{"formula": "AgGaP2S6", "sg": "C2", "case": "sheet, 1 layer", "xc": "PBEsol+D3(BJ)", "EA [eV]": 4.43}
{"formula": "SiTe", "sg": "Cmc21", "case": "sheet, 3 layers", "xc": "r2SCAN+D4", "EA [eV]": 3.92}
{"formula": "In2Al3PAs4", "sg": "Cm, no. 8", "case": "(010) surface, 4.1 Å film", "xc": "HSE06", "EA [eV]": 3.39}
{"formula": "lead sulfide", "sg": "P21/m, no. 11", "case": "(010) surface, 8.0 Å film", "expt.": "PbS (Fm-3m): electron affinity 4.6 eV (300 K)", "xc": "HSE06", "EA [eV]": 3.29}
{"formula": "clinopyroxene manganese metagermanate", "case": "(001) surface, 10.3 Å film", "xc": "LDA", "remark": "not the ground state", "EA [eV]": 4.60}
{"formula": "CaMnF6", "sg": "C2/m, no. 12", "case": "(010) surface, 8.6 Å film", "xc": "HSE06", "EA [eV]": 5.94}
{"formula": "KTl2Br3", "sg": "Immm, no. 71", "case": "(010) surface, 6.5 Å film", "xc": "PBEsol", "EA [eV]": 2.23}
{"formula": "Cd3STe2", "sg": "P3m1, no. 156", "case": "(11-20) surface, 8.9 Å film", "xc": "WC", "EA [eV]": 3.88}
{"formula": "BeHgS2", "sg": "R3m, no. 160", "case": "(11-20) surface, 9.3 Å film", "xc": "HSE06", "EA [eV]": 3.82}
{"formula": "Pb5Se2Te3", "sg": "R-3m, no. 166", "case": "(11-20) surface, 4.5 Å film", "xc": "r2SCAN", "EA [eV]": 3.34}
{"formula": "Al5As2Sb3", "sg": "R3m, no. 160", "case": "(11-20) surface, 6.3 Å film", "xc": "HISS", "EA [eV]": 4.82}
{"formula": "Y4Ga2O", "sg": "I4/mmm, no. 139", "case": "(100) surface, 4.5 Å film", "xc": "HISS+SOC", "remark": "doubtful: this k-mesh is coarse for a metal", "EA [eV]": 2.45}